DFT results

At the r2SCAN meta-GGA level, ordered Mg0.75Zn0.25O (space group #47) ((001) biaxial strain, ε∥ = +2.4%, ε⊥ = 0) shows an energy relative to the unstrained cell of 13.34 meV/atom and a mean in-plane stress, positive in tension of 9.353 GPa.

At the DFT-LDA level, CdAg2GeTe2Se2 (space group #5) (biaxially strained by +1.5% in the (100) plane) shows an energy relative to the unstrained cell of 1.453 meV/atom and a mean in-plane stress, positive in tension of 0.545 GPa.

According to CHGNet 0.3.0 (machine-learned potential), Ba2GaNbO6 (space group Fm-3m) (-1.5% biaxial strain in the (111) plane) has an energy relative to the unstrained cell of 5.222 meV/atom and a mean in-plane stress, positive in tension of -4.185 GPa.

According to SevenNet-0 (machine-learned potential), ordered Sn0.125Ge0.75Si0.125 (space group #82) ((001) biaxial strain, ε∥ = +3%, ε⊥ = 0) has an energy relative to the unstrained cell of 12.82 meV/atom and a mean in-plane stress, positive in tension of 2.632 GPa.

At the GAM level, ordered Ga0.25Al0.75P0.5Sb0.5 (space group #160) (strained +2.4% in shear between [11-20] and [1-100]) shows an energy relative to the unstrained cell of 1.526 meV/atom and a shear stress of 0.843 GPa.

According to r2SCAN meta-GGA, SrSi2-type barium disilicide (biaxially strained by -1.2% in the (001) plane) has an energy relative to the unstrained cell of 2.359 meV/atom and a mean in-plane stress, positive in tension of -1.250 GPa.

At the HSE06 hybrid DFT level, ZnLiCsF6 (space group #149) (strained +3% in shear between [11-20] and [1-100]) shows an energy relative to the unstrained cell of -26.19 meV/atom and a shear stress of -0.264 GPa.

According to r2SCAN meta-GGA, SnHgK2Se4 (space group #121) ((001) biaxial strain, ε∥ = +3%, ε⊥ = 0) has an energy relative to the unstrained cell of 7.605 meV/atom and a mean in-plane stress, positive in tension of 1.298 GPa.